Task: estimate the detailed balance with unit sticking on rev-vdW-DF2 result for cyclo[CH2CH2CH2CH2CH2CH2]* on Mo(111) (remark: this method missed its lab check on binding energies).
Answer: log10 of the desorption rate constant in s⁻¹ at 200 °C 9.1, log10 of the desorption rate constant in s⁻¹ at 300 °C 10.1 and log10 of the desorption rate constant in s⁻¹ at 400 °C 10.8

Q: What does detailed balance with unit sticking on RPBE//rev-vdW-DF2 give for AlF3/Ru(0001) (remark: the same calculation in rev-vdW-DF2 missed its lab check on binding energies)?
A: The log10 of the desorption rate constant in s⁻¹ at 200 °C is 8.3, the log10 of the desorption rate constant in s⁻¹ at 300 °C is 9.7 and the log10 of the desorption rate constant in s⁻¹ at 400 °C is 10.6.

Q: What does detailed balance with unit sticking on r²SCAN+rVV10//rev-vdW-DF2 give for PH3(ads) on the mixed Mo–Si termination of tetragonal MoSi2(110) (remark: the same calculation in rev-vdW-DF2 missed its lab check on binding energies)?
A: The log10 of the desorption rate constant in s⁻¹ at 200 °C is -0.8, the log10 of the desorption rate constant in s⁻¹ at 300 °C is 2.0 and the log10 of the desorption rate constant in s⁻¹ at 400 °C is 3.9.